With r²SCAN, we obtain for an O atom (bonded to 1 In and 3 Zn at 1.89 to 2.29 Å) in a-InGaZnO (In:Ga:Zn = 5:1:6) (non-defective cell, melt-quench realization 5) (remark: such values missed their lab check; a learned potential made the glass) a quadrupole coupling C_Q of ¹⁷O of 2.48 MHz and a field-gradient asymmetry η of 0.27.
Calculations on the recoil ejection of Br from the surface of OH-covered amorphous HfO₂ (6.7 nm⁻²) whose OH was then replaced by Br at 0.8 nm⁻² (Br recoil perpendicular to and away from the surface, outermost site, 1 Br–Hf surface bond, cell area 1.19 nm², 0 K) with r²SCAN (remark: not checked against measurements; a learned potential made the glass) yield a frozen-atom removal energy (to take neutral Br far away with every atom frozen) of 5.27 eV.
Calculations on the reaction MoH2Cp2* + H* → MoHCp2* + H2* on Mo(110) precovered with 11.4 H per nm² (slab area 1.75 × 10⁻¹⁴ cm² per cell) with harmonic transition-state theory on r²SCAN+rVV10//rev-vdW-DF2 (remark: the same calculation in rev-vdW-DF2 missed its lab check on clean surfaces' barriers; an adsorbate's ring lies on the surface, and has nearly left its metal; an adsorbed state may be short-lived; the barrier may be far too high, as the path may not begin at the reactant's lowest pose; may be too fast, as any rise to the separated fragments isn't counted) yield a log10 of the forward rate constant in s⁻¹ (200 °C, per site at unit coverages) of -24.3, a log10 of the forward rate constant in s⁻¹ (300 °C, per site at unit coverages) of -17.6 and a log10 of the forward rate constant in s⁻¹ (400 °C, per site at unit coverages) of -12.9.
With r²SCAN+rVV10, we obtain for a neutral 180° wall between polar domains in SnS-structured monolayer SnGeTe₂ (top Ge–Te, bottom Sn–Te) (started on a row with a lower metal, two walls per 6 cells) (remark: not checked against measurements; the wall may be at a saddle, and functionals differ widely) a wall energy (negative if stripes are preferred) of 57.05 meV/Å and a peak polar displacement between the walls as a share of the uniform layer's of 0.91.
With HSE06 ΔSCF on r²SCAN+rVV10 geometries, we obtain for a surface Ti atom (bonded to 5 O, and to O of the adsorbate; 1.6 Å below the adsorbate-free surface's top heavy atom) beside intact adsorbed H2O2 on hydroxylated anatase TiO₂(001) at a terminal OH coverage of 4.7 nm⁻² (coverage = 0.78/nm2) (remark: the real surface's full reconstruction is left out; its calibration, in a metal, may not carry over; less sure for a transition metal in a compound) a core-level Ti 2p3/2 binding energy (from the vacuum level of the adsorbate-free surface, calibrated to one measured line) of 463.78 eV.
With RPBE-D3//r²SCAN+rVV10, we obtain for CF3 adsorbed on amorphous Al2O3 with 7.2 OH per nm² (coverage 0.90 per nm², intact) (remark: not checked against measurements; one small patch, and a learned potential made the glass; the surface is metastable, as it has a lower form) an adsorption energy (negative if bound) of -0.22 eV.
With r²SCAN+rVV10//rev-vdW-DF2, we obtain for the surface dissociation step C₂H₄* + * → CH₂CH* + H* on Al/Ru-terminated RuAl(110) (remark: not checked against measurements; the slab's lower magnetic state isn't used) a reaction energy (each species adsorbed separately) of -0.29 eV.
With r²SCAN, we obtain for an In atom (bonded to 6 O; to 7 O without the defect; 2.32 Å from the defect) at an O vacancy (charge 0; the missing O was bonded to 3 In and 1 Ga; nearest metals In at 1.7 Å, Ga at 2.1 Å, In at 2.3 Å, In at 2.4 Å and Ga at 3.0 Å) in amorphous In-Ga oxide (In:Ga = 1:2) (remark: not checked against measurements; a learned potential made the glass; with the core hole its sign may differ) an initial-state In 1s binding-energy shift (relative to its element's mean in the defect-free film) of 0.22 eV and an initial-state In 1s binding-energy shift (relative to the same atom without the defect) of 0.23 eV.
Calculations on the surface dissociation step SiICH₂CHCH₂* + * → SiCH₂CHCH₂* + I* on Co/Si-terminated CoSi₂(110) with harmonic transition-state theory on RPBE//rev-vdW-DF2 yield a log10 of the backward rate constant in s⁻¹ (300 °C, per site at unit coverages) of 2.7.
Calculations on the V_O–V_O pair in ordered Hf₀.₅Zr₀.₅O₂ in Pc, monoclinic (first O site with 2 Hf and 2 Zr neighbours (average 2.19 Å), second O site with 2 Hf and 2 Zr neighbours (average 2.19 Å), total moment 1 μB in the +1 charge state and 0 μB in the 0 state, +1 state in a metastable structure) with r²SCAN (remark: the host also self-traps holes; such barriers missed their lab check, and real ones can be far lower) yield a Marcus capture barrier (hole capture at charge 0) of 1.94 eV.
With RPBE on r²SCAN geometries, we obtain for Rh dissolved in hexagonal ZrB₂ in P6/mmm, hexagonal (chemical potentials bounded by the elemental phases or spontaneous vacancy formation, competing compounds not considered) (remark: the same calculation in r2SCAN missed its lab check; may not be converged with the cell's size; this route is in doubt) an equilibrium activation energy of diffusion by Zr vacancies, from its most stable site (Zr-rich) of 11.00 eV and an equilibrium activation energy of diffusion by Zr vacancies, from its most stable site (B-rich) of 6.14 eV.
Calculations on the Bi_Ge–Hᵢ pair in Ge (at the measured lattice, charge 0, C3v symmetry, local vibrational mode: the 2nd highest of 2, a bend or wag of H across its bond to Ge, 2-fold degenerate) with r²SCAN (remark: the cell may be too small) yield a share of the mode's kinetic energy (on the defect's H) of 0.99.
With LC-ωPBE-D3(BJ)/SMD//B3LYP-D4, we obtain for the aqueous cleavage of the Ge-O bond of Ge(OH)-OGeOH (a cluster model of GeO) by water (3 further explicit waters, in pure water, associative path) (remark: this method missed its lab check) a Gibbs energy barrier at 25 °C (largest rise from the reactants or any minimum reached first) of 30.0 kJ/mol and a log10 of the Eyring rate per bond in s⁻¹ (25 °C, in pure water) of 7.5.
Calculations on Ba_Zr in monoclinic ZrO₂ in P2₁/c, monoclinic (total magnetic moment 2 μB for q = +2 and 1 μB for q = +1) with HSE06 (remark: the same atoms are lower as another defect; from an extrapolated curve; such values missed their lab check) yield a relaxation energy (charge +2, from the geometry of charge +1) of 1.23 eV and a Huang Rhys factor (charge +2, from the geometry of charge +1) of 33.
With r²SCAN+rVV10//rev-vdW-DF2, we obtain for the splitting of SiFCH₃* into CH₃* and SiF* on the Mo₅Si₃(110) surface with silicon as the outermost layer (remark: not checked against measurements) a reaction energy (each species adsorbed separately) of 0.35 eV.
With r²SCAN+rVV10, we obtain for NH₂-functionalized reconstructed α-cristobalite SiO₂(101) after adsorbing 3.7 HCl per square nanometre (periodic surface cell, 1.63 nm² in area) (remark: from a provisional projection; the surface is metastable, as it has a lower form) a mean H-N ICOHP (added H bonded to 1 N) of -8.18 eV and a mean H-N bond order ICOBI (added H bonded to 1 N) of 0.74.
With HSE06, we obtain for missing O atom near the interface of an Al₂O₃ film on Ge(001) (6.0 Å into the amorphous Al2O3 from interface 1, the upper (001) face of Ge against Al2O3, at a site bonded to 3 Al, Fermi level at the VBM of Ge, against O2 molecules) (remark: one site in one model; includes a wider rearrangement of the stack; not converged with the cell's size; a lower structure may be missing; not checked against measurements) a formation energy (charge +2) of 1.69 eV.
With r²SCAN+rVV10, we obtain for a Si dangling bond (backed by two Si and one O) near the interface of HfO2/SiO2 on Si(001) (model 2) (0.5 Å into the Si from interface 1, the upper (001) face of Si against SiO2, total charge 0, reaction: Si• + H2 → Si-H + H) (remark: one path at one site in one model; the same calculation in HSE06 missed its lab check) a reaction energy from separated reactants to separated products of 0.99 eV.
With r²SCAN, we obtain for the F-S pair (F off-centre on a vacant Ru site and S on Ru's site) in Ru in P63/mmc (96-site supercell, 3.62 Å apart, on lattice sites 3.79 Å apart, sharing no host neighbours, F beside 3 Ru) (remark: this method missed its lab check on indium's pairs in Cu and Ag; may include binding to the vacancy beside F; the interaction reaches far, so further shells and periodic images may matter) a binding energy (positive if they attract) of 0.261 eV.
With r²SCAN, we obtain for vanadium replacing aluminum in AlN (total magnetic moment 1 μB for q = +1 and 2 μB for q = 0) (remark: such energies were too low in their lab check) a vertical emission energy if radiative (electron capture at charge +1) of 2.14 eV, a vertical photoionization energy (electron release from charge 0) of 3.65 eV, a vertical emission energy if radiative (hole capture at charge 0) of 1.26 eV and a vertical photoionization energy (hole release from charge +1) of 2.77 eV.
With transition-state theory with Eckart tunneling on ωB97M-V//ωB97X-D3(BJ), we obtain for the abstraction reaction B(CH₃)₃ + O → B(CH₂)(CH₃)₂ + OH in the gas phase a log10 of the reaction probability per collision (100 °C, high-pressure limit) of -4.2, a log10 of the reaction probability per collision (200 °C, high-pressure limit) of -3.9, a log10 of the reaction probability per collision (300 °C, high-pressure limit) of -3.6 and a log10 of the reaction probability per collision (400 °C, high-pressure limit) of -3.4.
Calculations on cubic SrTiO₃ (Pm-3m) doped with Ge on 6.25% of the Ti sites (1.0×10²¹ cm⁻³) (non-SOC calculation, ordered array of neutral impurities, host at its undoped r2SCAN lattice constants) with TASK on r²SCAN geometries (remark: not checked against measurements) yield a shift on doping of the lowest level into which the conduction band edge splits of 0.033 eV, a spectral weight of the lowest level into which the conduction band edge splits of 79 %, a shift on doping of the second-lowest level into which the conduction band edge splits of 0.243 eV and a spectral weight of the second-lowest level into which the conduction band edge splits of 15 %.
With harmonic transition-state theory on rev-vdW-DF2, we obtain for CH₃CH₂I* dissociation to CH₂CH₂I* + H* on Cl/Rh(111) with 6.0 Cl atoms/nm² (slab area 1.01 × 10⁻¹⁴ cm² per cell) (remark: this method missed its lab check on clean surfaces' barriers) a log10 of the forward rate constant in s⁻¹ (200 °C) of 1.1, a log10 of the forward rate constant in s⁻¹ (300 °C) of 3.0, a log10 of the forward rate constant in s⁻¹ (400 °C) of 4.3 and a log10 of the backward rate constant in s⁻¹ (300 °C, per site at unit coverages) of 8.8.
Calculations on an intermediate of the gas-phase abstraction WO2Cl2 + GeH3 → WO2Cl + GeH3Cl (doublet, with both the old and the new bonds, off the path) with ωB97X-D3(BJ) yield a W-Cl distance (bond that the reaction breaks) of 2.50 Å, a W-Cl Mayer bond order (bond that the reaction breaks) of 0.47, a Ge-Cl distance (bond that the reaction forms) of 2.25 Å and a Ge-Cl Mayer bond order (bond that the reaction forms) of 0.73.
With r²SCAN, we obtain for C bound to the Si vacancy in hexagonal VSi₂ in P6₂22, hexagonal (5 Si and 5 V around the carbon atom) a vibrational energy ħω of C in the fixed host (lowest of three modes) of 21 meV, a vibrational energy ħω of C in the fixed host (middle of three modes) of 28 meV and a vibrational energy ħω of C in the fixed host (highest of three modes) of 33 meV.
Calculations on the Ga_Mg–Sc_Mg pair in MgO (charge -1, spin 1/2, about C2v symmetry, nucleus: Ga with 6 O at 2.19 to 2.44 Å, part of the defect, 2.71 Å from the atom with the most spin) with PBEsol on HSE06 geometries (remark: not a gapped ground state in this method) yield a quadrupole coupling eQVzz/h of ⁶⁹Ga of -12.4 MHz and a net spin on the atom (in its Voronoi cell) of 0.037 electrons.
Calculations on the reaction Si-N + CH3OH → Si-OCH3 + H-N of one molecule with one Si-N bond in SiOCN glass (H atomic fraction 11%, model stoichiometry Si₄₀O₄₀N₁₈C₁₀H₁₄) (at one 1.78 Å bond picked as typical, with the attacked Si bonded to 1 O, 2 N and 1 C, and the leaving N to 3 Si at angles of 109° and 126° to the bond, with the molecule beside it, before it reacts) with r²SCAN+rVV10 (remark: the glass is a bond-switching model) yield a distance from the attacked Si to the leaving N of 1.78 Å, a distance from the attacked Si to the molecule's O of 5.17 Å, a distance from the molecule's O to the transferred H of 0.97 Å and a distance from the leaving N to the transferred H of 6.41 Å.
With rev-vdW-DF2, we obtain for a 3R-like WSi₂N₄ homobilayer with the stacking sequence AbBcBbA BcCaCcB (P⊥ = 4 GPa, sites bottom → top, anions uppercase) (remark: not checked against measurements) a valence band maximum relative to the vacuum above of -4.981 eV and a conduction band minimum relative to the vacuum above of -3.242 eV.
Calculations on the reaction SiH2Cl* → SiH2* + Cl* (decomposition of an adsorbed fragment; the group's Cl moves to a surface Si atom that is three or more bonds from its site, and its Si atom bonds to a surface Si atom that is two bonds from its site) at the two atoms of one dimer (Si-SiH2Cl and Si-Cl) on clean Si(001)-(2×1) apart from the reaction site (slab model with a 2.36 nm² lateral cell) with RPBE//r²SCAN+rVV10 (remark: not checked against measurements; a state with two lone dangling bonds may have a lower, spin-polarized form; the reference surface relaxed to a lower form) yield a reaction energy of -0.25 eV.
Calculations on the reaction SiH3CH3(g) → SiH2CH3* + H* (dissociative adsorption; SiH2CH3 goes to the C atom and H to the Si atom) at two bonded surface atoms (bare Si and bare C) on 4H-SiC(112̄0) passivated with hydrogen except at the sites involved (simulation box cross-sectional area: 1.07 nm2) with RPBE//r²SCAN+rVV10 (remark: r2SCAN+rVV10 missed its lab check on barriers) yield an activation barrier (from the adsorbed state) of 0.26 eV, a transition-state energy (relative to the separated reactants) of 0.37 eV, a reverse barrier of 2.02 eV and an overall barrier (largest rise from any state to a later one) of 0.37 eV.
Calculations on Ar randomly substituted for Ta in cubic Ta in Im3̄m, cubic (3.0 defects per 100 lattice sites) with PBEsol (remark: many defects may have changed form on relaxing) yield a root-mean-square displacement of the atoms from their lattice sites of 0.13 Å and a largest principal strain against the perfect crystal at equal volume (in any cell, uncertain by up to 2 points) of 0.4 %.
Calculations on Zn_Cd in cubic ordered Mg₀.₇₅Cd₀.₂₅Te in P4̄3m, cubic (alloy with ordered site occupancies) with DD-RSH-CAM (remark: a charge may not be stable; a further charge may be stable) yield a highest stable charge of 2 e and a lowest stable charge of 0.00 e.